When Ba3In(BO3)3 (R-3) is calculated with r2SCAN meta-GGA, the percent change of axes for 1 percent of volume (a) is 0.41 and the percent change of axes for 1 percent of volume (c) is 0.17.
When Zr5Sn3Si (No. 193) is calculated with r2SCAN meta-GGA, the percent change of axes for 1 percent of volume (a) is 0.31 and the percent change of axes for 1 percent of volume (c) is 0.37.
When Mn2As2O7 (C2/m) is calculated with r2SCAN+U, the percent change of axes for 1 percent of volume (a) is 0.33, the percent change of axes for 1 percent of volume (b) is 0.46 and the percent change of axes for 1 percent of volume (c) is 0.28.
We ran r2SCAN meta-GGA on TaW3 (Cmcm) and found that its percent change of axes for 1 percent of volume (a) is 0.35, its percent change of axes for 1 percent of volume (b) is 0.34 and its percent change of axes for 1 percent of volume (c) is 0.31.
When beta-gadolinium molybdate (No. 113) is calculated with r2SCAN meta-GGA, the percent change of axes for 1 percent of volume (a) is 0.32 and the percent change of axes for 1 percent of volume (c) is 0.36.
When M-type lutetium tantalate (No. 15) is calculated with r2SCAN meta-GGA, the percent change of axes for 1 percent of volume (a) is 0.27, the percent change of axes for 1 percent of volume (b) is 0.46 and the percent change of axes for 1 percent of volume (c) is 0.23.
When stannite copper cadmium tin selenide is calculated with r2SCAN meta-GGA, the percent change of axes for 1 percent of volume (a) is 0.32 and the percent change of axes for 1 percent of volume (c) is 0.35.
When CuGaTeSe (No. 9) is calculated with r2SCAN+rVV10, the percent change of axes for 1 percent of volume (a) is 0.34, the percent change of axes for 1 percent of volume (b) is 0.34 and the percent change of axes for 1 percent of volume (c) is 0.32.
We ran r2SCAN meta-GGA on alpha-cupric pyrophosphate and found that its percent change of axes for 1 percent of volume (a) is 0.66, its percent change of axes for 1 percent of volume (b) is 0.09 and its percent change of axes for 1 percent of volume (c) is 0.47.
When 5H-CaAlSi is calculated with r2SCAN meta-GGA (remark: In frozen waves, with the same functional and other k-points, the mode nearest to the one at 17 cm⁻¹ lies at 39, so that frequency is doubtful), the percent change of axes for 1 percent of volume (a) is 0.16 and the percent change of axes for 1 percent of volume (c) is 0.68.
We ran r2SCAN meta-GGA on β-tantalum metal (No. 113) (remark: In frozen waves, with the same functional and other k-points, the mode nearest to the one at 4i cm⁻¹ lies at 11, so that frequency is doubtful) and found that its percent change of axes for 1 percent of volume (a) is 0.34 and its percent change of axes for 1 percent of volume (c) is 0.32.
We ran r2SCAN+U on CrTiNbO6 (No. 102) and found that its percent change of axes for 1 percent of volume (a) is 0.39 and its percent change of axes for 1 percent of volume (c) is 0.21.